First-principles data

compound  symmetry  case  functional  remark  result
fluornatrocoulsellite (AlCaF14Mg3Na3)  -  T = 300 K  DFT (r2SCAN)  -  phonon thermal conductivity 2.1 W/(m·K); isotopically pure lattice thermal conductivity 2.1 W/(m·K); lattice thermal conductivity at a crystallite size of 100 nm 1.9 W/(m·K); phonon thermal diffusivity 0.72 mm²/s; CV per unit volume 2.91 MJ/(m³ K); heat-capacity-weighted anharmonic linewidth (% of frequency) 7.8
monoclinic Se5Te  C2, no. 5  -  HSE06 with spin–orbit coupling  -  intrinsic Seebeck coefficient at 900 K with DOS scattering -575 μV/K
rhombohedral HfMgN2  R-3m, no. 166  -  r2SCAN with spin–orbit coupling  -  intrinsic carrier concentration at 900 K 9.6e+15 cm⁻³
orthorhombic HgMgSe2  Pna2_1, no. 33  -  r2SCAN+rVV10  without LO-TO splitting  maximum zone-center phonon frequency (no LO-TO splitting) 293 1/cm
triclinic Ge3Si13  P1, no. 1  -  DFT (r2SCAN)  signs depend on the cell's orientation  second harmonic generation (SHG) coefficient d33 -0.78 pm/V; second harmonic generation (SHG) coefficient d23 -0.42 pm/V; second harmonic generation (SHG) coefficient d12 0.28 pm/V; second harmonic generation (SHG) coefficient d22 -0.25 pm/V; second harmonic generation (SHG) coefficient d16 0.15 pm/V; second harmonic generation (SHG) coefficient d13 0.10 pm/V
DyWB4  Pbam  at 300 K  DFT (r2SCAN)  -  phonon frequency below which 50% of the heat is carried 86 1/cm; phonon frequency below which 90% of the heat is carried 136 1/cm
Ga3AsS3  Cm  holes  r2SCAN with spin–orbit coupling  -  Seebeck coefficient (1e+18 cm⁻³ doping, 300 K) 555 μV/K; Seebeck coefficient (1e+19 cm⁻³ doping, 300 K) 358 μV/K; Seebeck coefficient (1e+20 cm⁻³ doping, 300 K) 172 μV/K; Seebeck coefficient (1e+21 cm⁻³ doping, 300 K) 35 μV/K
trigonal CoF6Mg  P-31c, no. 163  -  r2SCAN+U and HSE06  -  low-frequency dielectric constant 5.5
SnV3O8  P1  at 600 K  r2SCAN+U  -  median free path of the heat carriers 21 nm; median vg (heat carriers) 3.9 km/s; median τ of heat-carrying phonons 4.7 ps
r-boron nitride  R3m, no. 160  electrons  HSE06 with spin–orbit coupling  -  highest power factor normalised by the relaxation time at room temperature 17 ×10¹⁰ W/(m K² s); highest power factor normalised by the relaxation time at 600 K 50 ×10¹⁰ W/(m K² s); highest power factor normalised by the relaxation time at 900 K 96 ×10¹⁰ W/(m K² s)
trigonal IrLaO6Pd  P-31c, no. 163  -  r2SCAN and HSE06  -  low-frequency dielectric constant 17.7
BiSe2  C2/m  -  r2SCAN+rVV10  -  highest lattice vibrational frequency 266 1/cm; first moment of the normalized phonon density of states 112 1/cm; Debye characteristic temperature from the first moment of the phonon spectrum 215 K; maximum phonon gap 63 1/cm; ZPE 20.8 meV atom⁻¹; cv at 298 K 0.198 J/g·K
orthorhombic B2CY  Pbam, no. 55  -  DFT (r2SCAN)  -  ΔHf -0.61 eV atom⁻¹
hexagonal zinc telluride  P6_3mc, no. 186  -  r2SCAN with spin–orbit coupling  -  intrinsic electrical conductivity in the a direction divided by the relaxation time at 900 K 0.00017 ×10¹⁸ per Ω m s
Sr2(CN2)Cl2  C2/m  -  DFT (r2SCAN)  -  position of the strongest Raman peak 283 1/cm; percent of the area under the Raman spectrum due to the strongest band 33; Raman scattering efficiency of the most intense mode 85 ×10⁻⁹ per cm per sr; Raman efficiency (total) 250 ×10⁻⁹ per cm per sr; directionally averaged high-frequency permittivity 2.95
InAsO3  R3m  electrons  HSE06 with spin–orbit coupling  -  Seebeck coefficient (1e+18 cm⁻³ doping, 600 K) -485 μV/K; Seebeck coefficient (1e+19 cm⁻³ doping, 600 K) -290 μV/K; Seebeck coefficient (1e+20 cm⁻³ doping, 600 K) -118 μV/K
orthorhombic bromine nitrate  P2_12_12_1, no. 19  -  r2SCAN+rVV10 and r2SCAN  -  longitudinal e_max 0.08 C m⁻²; max. longitudinal piezo coefficient d 3.2 pC/N; maximum shear piezoelectric response d_shear 19.1 pC/N; hydrostatic d coefficient magnitude 0.0 pC/N; effective g33 along the optimum direction 46.4 mV m/N; (k_t²)_max 0.3 %
hexagonal potassium diselenide  P-62m, no. 189  -  r2SCAN+rVV10 and r2SCAN  -  position of the strongest Raman peak 256 1/cm; percent of the area under the Raman spectrum due to the strongest band 67; Raman scattering efficiency of the most intense mode 1700 ×10⁻⁹ per cm per sr; Raman efficiency (total) 2500 ×10⁻⁹ per cm per sr; directionally averaged high-frequency permittivity 3.41
rhombohedral strontium orthoborate  R-3c, no. 167  electrons  HSE06 with spin–orbit coupling  -  Seebeck coefficient (1e+18 cm⁻³ doping, 900 K) -542 μV/K; Seebeck coefficient (1e+19 cm⁻³ doping, 900 K) -345 μV/K; Seebeck coefficient (1e+20 cm⁻³ doping, 900 K) -162 μV/K
NaZnP  P4/nmm  at 300 K  DFT (r2SCAN)  -  frequency at which the normalised accumulated lattice thermal conductivity for 100 nm crystallites reaches 50% 71 1/cm; frequency at which the normalised accumulated lattice thermal conductivity for 100 nm crystallites reaches 90% 167 1/cm
B3 zinc oxide  -  -  DFT (r2SCAN)  -  Fröhlich coupling constant α for electrons 0.690; electron polaron binding energy 48 meV; electron polaron mass 0.21 m_e; Fröhlich polaron coupling constant for holes 1.85; hole-polaron binding energy Eb 131 meV; polaron effective mass mp* (holes) 2.4 m_e
orthorhombic tantalum pentoxide  Cmcm, no. 63  T = 600 K  DFT (r2SCAN)  -  lattice thermal conductivity along the a axis within a single 100 nm grain 4.7 W/(m·K); grain-interior phonon thermal conductivity parallel to b at 100 nm grain size 1.8 W/(m·K); κL ∥ c (within one 100 nm grain) 1.9 W/(m·K)
MnSnTe2  R-3m  -  r2SCAN+rVV10  -  first moment of the normalized phonon density of states 91 1/cm; Debye characteristic temperature from the first moment of the phonon spectrum 175 K; maximum phonon gap 0 1/cm; ZPE 17.0 meV atom⁻¹; cv at 298 K 0.229 J/g·K
Ag2CuVTe4  P-42m  -  r2SCAN+rVV10 and r2SCAN  -  longitudinal e_max 0.18 C m⁻²; max. longitudinal piezo coefficient d 9.7 pC/N; maximum shear piezoelectric response d_shear 23.6 pC/N; hydrostatic d coefficient magnitude 0.0 pC/N; effective g33 along the optimum direction 106 mV m/N; (k_t²)_max 0.9 %
Y2O2Se  P-3m1  at 300 K  DFT (r2SCAN)  -  phonon frequency below which 50% of the heat is carried 95 1/cm; phonon frequency below which 90% of the heat is carried 154 1/cm
tetragonal AlAuSe2  P4_2/m, no. 84  T = 300 K  r2SCAN+rVV10  -  median group velocity vg of the heat carriers in the direction of maximum thermal conductivity 2.0 km/s; median τ of heat-carrying phonons along the κ_max direction 11 ps
Ag(C4H4N2)(NO2)  C2/c  -  r2SCAN+rVV10  -  rms vibrational amplitude of silver along a single axis at T = 298 K 0.178 Å; rms vibrational amplitude of carbon along a single axis at T = 298 K 0.160 Å; rms vibrational amplitude of oxygen along a single axis at T = 298 K 0.214 Å; rms vibrational amplitude of nitrogen along a single axis at T = 298 K 0.171 Å; rms vibrational amplitude of hydrogen along a single axis at T = 298 K 0.220 Å
orthorhombic Bi2CaMgSr  Cmc2_1, no. 36  -  r2SCAN and r2SCAN+rVV10  -  highest polar LO phonon frequency 256 1/cm
rhombohedral As2BaO8Zn2  R-3, no. 148  -  DFT (r2SCAN)  -  mean force-constant self-term for Ba 58 N/m; mean force-constant self-term for Zn 145 N/m; mean force-constant self-term for As 772 N/m; mean force-constant self-term for O 246 N/m
LaScGe2O7  C2  -  DFT (r2SCAN)  -  refractive index for light polarized at θ = 20° from z and φ = 180° from x 1.853; refractive index nb (E ∥ b) 1.893; refractive index for light polarized at θ = 70° from z and φ = 0° from x 1.924
vacancy-ordered double perovskite cesium hexachloroplatinate  -  electrons  HSE06 with spin–orbit coupling  -  highest power factor normalised by the relaxation time at room temperature 10 ×10¹⁰ W/(m K² s); highest power factor normalised by the relaxation time at 600 K 24 ×10¹⁰ W/(m K² s); highest power factor normalised by the relaxation time at 900 K 32 ×10¹⁰ W/(m K² s)
orthorhombic Al2BiLaO6  Imm2, no. 44  T = 300 K  DFT (r2SCAN)  -  phonon frequency below which 50% of the heat is carried 85 1/cm; phonon frequency below which 90% of the heat is carried 435 1/cm